Simulation summary

DFT-r2SCAN gives Sn2Si4C5Ge (Pmm2) (external pressure of 10 GPa) a distance from Ge to its farthest first-shell neighbor of 2.413 Å and a relative volume variation of -5.935 %.